{"compound": "amorphous HfO2 with 6.7 OH per nm²", "system": "reaction O-H* + HfCp(NMe2)3 → O-Hf(C5H5)(NMe2)2* + HNMe2 (HfCp(NMe2)3 = (cyclopentadienyl)tris(dimethylamido)hafnium) at a full inhibitor layer of benzenethiol (bound by PhSH + OH* → C6H5S* + H2O; 4.2 per nm²), less one molecule per cell,, 1.19 nm² cell, gas at 10 Pa", "method": "transition-state theory on optB88-vdW//r2SCAN+rVV10", "remark": "not checked against measurements; a surface atom is drawn up, over an unknown barrier; from a constrained structure, not a true saddle; one patch of a glass that a learned potential made; the true top may be higher; with estimated vibrations", "Arrhenius E_a of the reaction from the adsorbed state at 250 °C [eV]": 0.90, "log10 of the rate constant from the adsorbed state in s⁻¹ at 250 °C": -0.6, "log10 of the back-reaction rate constant in s⁻¹ at 250 °C": 7.6, "log10 γ (γ = reaction probability per collision) at 250 °C": -9.5}
{"compound": "amorphous Ta2O5 surface with an OH density of 4.7 nm⁻²", "system": "reaction O-H* + HfCl4 → O-HfCl3* + HCl at a full inhibitor layer of trimethoxy(propyl)silane (bound by Si(nPr)(OMe)3 + H* → SiC5H13O2* + CH4O; 1.6 per nm²), 1.27 nm² cell, gas at 10 Pa", "method": "transition-state theory on rev-vdW-DF2//r2SCAN+rVV10", "remark": "not checked against measurements; one patch of a glass that a learned potential made; the slab has a lower form; with estimated vibrations", "Arrhenius E_a of the reaction from the adsorbed state at 250 °C [eV]": 0.68, "log10 of the rate constant from the adsorbed state in s⁻¹ at 250 °C": 6.5, "log10 of the back-reaction rate constant in s⁻¹ at 250 °C": 9.6, "E_A (Arrhenius) for volatile product desorption at 250 °C [eV]": 0.29, "log10 of the rate coefficient for desorption of the gaseous product in s⁻¹ at 250 °C": 12.7, "log10 γ (γ = reaction probability per collision) at 250 °C": 0.0}
{"compound": "clean tungsten (110) surface", "system": "reaction HfCl4 → HfCl3* + Cl* at a full inhibitor layer of 1,2,4-triazole (bound by triazole → C2H3N3*; 2.7 per nm²), 1.48 nm² cell, gas at 10 Pa", "method": "transition-state theory on rev-vdW-DF2//r2SCAN+rVV10", "remark": "not checked against measurements; with estimated vibrations", "Arrhenius E_a of the reaction from the adsorbed state at 250 °C [eV]": 0.09, "log10 of the rate constant from the adsorbed state in s⁻¹ at 250 °C": 12.2, "log10 of the back-reaction rate constant in s⁻¹ at 250 °C": 8.3, "log10 of forward reaction events per site per second at 250 °C, disregarding the reverse reaction": 4.1}
{"compound": "clean ruthenium (0001) surface", "system": "reaction RuO4 → RuO3* + O* at a full inhibitor layer of hexafluoroacetylacetone (enol) (bound by Hhfac → C5HO2F6* + ½ H2; 2.5 per nm²), less one molecule per cell,, 1.57 nm² cell, gas at 10 Pa", "method": "transition-state theory on rev-vdW-DF2//r2SCAN+rVV10", "remark": "not checked against measurements; from a constrained structure, not a true saddle; the inhibitors move aside, over an unknown barrier; with estimated vibrations", "Arrhenius E_a of the reaction from the adsorbed state at 250 °C [eV]": 0.47, "log10 of the rate constant from the adsorbed state in s⁻¹ at 250 °C": 8.7, "log10 of the back-reaction rate constant in s⁻¹ at 250 °C": 4.6, "log10 γ (γ = reaction probability per collision) at 250 °C": 0.0}
{"compound": "β-Si3N4(0001) with 6.0 Si-H and 6.0 NH per nm²", "system": "reaction Si-H* + aniline → Si-NHPh* + H2, 1.50 nm² cell, gas at 10 Pa", "method": "transition-state theory on optB88-vdW//r2SCAN+rVV10", "remark": "r2SCAN+rVV10 missed its lab check on sticking probabilities", "Arrhenius E_a of the reaction from the adsorbed state at 250 °C [eV]": 2.25, "log10 of the rate constant from the adsorbed state in s⁻¹ at 250 °C": -9.5, "log10 of the back-reaction rate constant in s⁻¹ at 250 °C": -12.8, "log10 γ (γ = reaction probability per collision) at 250 °C": -20.3}
{"compound": "amorphous SiO2 surface with an OH density of 4.1 nm⁻²", "system": "reaction C2H3O2* + H2O → AcOH + OH* at a full inhibitor layer of acetic acid (bound by AcOH + OH* → C2H3O2* + H2O; 3.4 per nm²), 1.45 nm² cell, gas at 10 Pa", "method": "transition-state theory on rev-vdW-DF2//r2SCAN+rVV10", "remark": "r2SCAN+rVV10 missed its lab check on layers' densities and losses; one patch of a glass that a learned potential made; the saddle covers only part of the step; the slab has a lower form", "Arrhenius E_a of the reaction from the adsorbed state at 250 °C [eV]": 0.44, "log10 of the rate constant from the adsorbed state in s⁻¹ at 250 °C": 7.4, "log10 of the back-reaction rate constant in s⁻¹ at 250 °C": 7.4, "log10 γ (γ = reaction probability per collision) at 250 °C": -4.4}
{"compound": "clean TiN(100) surface", "system": "reaction Ru(EtCp)2 → C14H17Ru* + H* (by C-H scission, on the surface's metal atoms; Ru(EtCp)2 = bis(ethylcyclopentadienyl)ruthenium) at a full inhibitor layer of benzotriazole (bound by benzotriazole → C6H4N3* + ½ H2; 5.0 per nm²), 1.78 nm² cell, gas at 10 Pa", "method": "transition-state theory on rev-vdW-DF2//r2SCAN+rVV10", "remark": "not checked against measurements; from a constrained structure, not a true saddle; with estimated vibrations", "Arrhenius E_a of the reaction from the adsorbed state at 250 °C [eV]": 5.05, "log10 of the rate constant from the adsorbed state in s⁻¹ at 250 °C": -35.2, "log10 γ (γ = reaction probability per collision) at 250 °C": -48.5}
{"compound": "clean molybdenum (110) surface", "system": "reaction MoO2Cl2 → MoO2Cl* + Cl* at a full inhibitor layer of (diethylamino)trimethylsilane (bound by SiMe3(NEt2) → C4H10N* + SiC3H9*; 1.3 per nm²), 1.54 nm² cell, gas at 10 Pa", "method": "transition-state theory on optB88-vdW//r2SCAN+rVV10", "remark": "not checked against measurements; a lower path may exist; from a constrained structure, not a true saddle; the inhibitors move aside, over an unknown barrier; the top may be a constrained point on the way into the layer; with estimated vibrations", "Arrhenius E_a of the reaction from the adsorbed state at 400 °C [eV]": 0.77, "log10 of the rate constant from the adsorbed state in s⁻¹ at 400 °C": 8.1, "log10 of the back-reaction rate constant in s⁻¹ at 400 °C": -12.6, "log10 γ (γ = reaction probability per collision) at 400 °C": -1.8}
{"compound": "clean copper (111) surface", "system": "reaction HfCl4 → HfCl3* + Cl* at a full inhibitor layer of hexanethiol (bound by HexSH → C6H13S* + ½ H2; 6.1 per nm²), 1.48 nm² cell, gas at 10 Pa", "method": "transition-state theory on rev-vdW-DF2//r2SCAN+rVV10", "remark": "not checked against measurements; an inhibitor lifts off the surface, over an unknown barrier; from a constrained structure, not a true saddle; includes a rearrangement of the surface; the inhibitors move aside, over an unknown barrier; the top may be a constrained point on the way into the layer; with estimated vibrations", "Arrhenius E_a of the reaction from the adsorbed state at 250 °C [eV]": 1.98, "log10 of the rate constant from the adsorbed state in s⁻¹ at 250 °C": -6.3, "log10 of forward reaction events per site per second at 250 °C, disregarding the reverse reaction": -17.4}
{"compound": "model native oxide of Mo: a-MoO3, 4.1 OH nm⁻²", "system": "reaction O-H* + Hf(NMe2)4 → O-Hf(NMe2)3* + HNMe2 (Hf(NMe2)4 = tetrakis(dimethylamido)hafnium) at a full inhibitor layer of (dimethylamino)trimethylsilane (bound by SiMe3(NMe2) + H* → SiC3H9* + C2H7N; 2.7 per nm²), less one molecule per cell,, 1.46 nm² cell, gas at 10 Pa", "method": "transition-state theory on rev-vdW-DF2//r2SCAN+rVV10", "remark": "not checked against measurements; from a constrained structure, not a true saddle; its electronic state is in doubt; one patch of a glass that a learned potential made; the true top may be higher; with estimated vibrations", "Arrhenius E_a of the reaction from the adsorbed state at 250 °C [eV]": 0.77, "log10 of the rate constant from the adsorbed state in s⁻¹ at 250 °C": 5.2, "log10 of the back-reaction rate constant in s⁻¹ at 250 °C": 3.9, "log10 γ (γ = reaction probability per collision) at 250 °C": -4.8}
{"compound": "amorphous Al2O3 surface with an OH density of 7.2 nm⁻²", "system": "reaction O-H* + SiHCl3 → O-SiHCl2* + HCl, 1.11 nm² cell, gas at 10 Pa", "method": "transition-state theory on HSE06-D3(BJ)//r2SCAN+rVV10", "remark": "r2SCAN+rVV10 missed its lab check on sticking probabilities; includes a surface proton's move; one patch of a glass that a learned potential made; other bonds change too; the slab has a lower form", "Arrhenius E_a of the reaction from the adsorbed state at 250 °C [eV]": 0.14, "log10 of the rate constant from the adsorbed state in s⁻¹ at 250 °C": 11.5}
{"compound": "hydroxylated monoclinic ZrO2 (-111) surface with a bridging OH density of 4.5 nm⁻²", "system": "reaction O-H* + Ru(EtCp)2 → O-Ru(EtCp)* + EtCpH (Ru(EtCp)2 = bis(ethylcyclopentadienyl)ruthenium), 1.33 nm² cell, gas at 10 Pa", "method": "transition-state theory on optB88-vdW//r2SCAN+rVV10", "remark": "r2SCAN+rVV10 missed its lab check on sticking probabilities", "Arrhenius E_a of the reaction from the adsorbed state at 250 °C [eV]": 1.61, "log10 of the rate constant from the adsorbed state in s⁻¹ at 250 °C": -3.5, "log10 of the back-reaction rate constant in s⁻¹ at 250 °C": 8.5, "log10 γ (γ = reaction probability per collision) at 250 °C": -11.4}